Computed values

1. TiSi2 (space group Fddd), randomly placed Ge atoms on Si sites, 6.2 per 100 lattice sites, or 9% of the Si sites: PBEsol shortest distance from Ge to the nearest Ge 2.61 Å, shortest distance from Ge to the nearest Ti 2.54 Å, shortest distance from Ge to the nearest Si 2.54 Å, shortest distance from Ti to the nearest Ti 3.14 Å, shortest distance from Ti to the nearest Si 2.52 Å, shortest distance from Si to the nearest Si 2.47 Å
2. NiSi2 (space group Fm-3m), randomly distributed Ge_Si substitutional defects, 9% of Si sites, equivalent to 5.8 per 100 total lattice sites: PBEsol shortest distance from Ge to the nearest Ge 2.72 Å, shortest distance from Ge to the nearest Ni 2.35 Å, shortest distance from Ge to the nearest Si 2.68 Å, shortest distance from Ni to the nearest Ni 3.67 Å, shortest distance from Ni to the nearest Si 2.27 Å, shortest distance from Si to the nearest Si 2.65 Å
3. CoSi (space group P213), randomly placed Ge atoms on Si sites, 3.1 per 100 lattice sites, or 6% of the Si sites: PBEsol shortest distance from Ge to the nearest Ge 2.75 Å, shortest distance from Ge to the nearest Si 2.72 Å, shortest distance from Ge to the nearest Co 2.32 Å, shortest distance from Si to the nearest Si 2.69 Å, shortest distance from Si to the nearest Co 2.26 Å, shortest distance from Co to the nearest Co 2.64 Å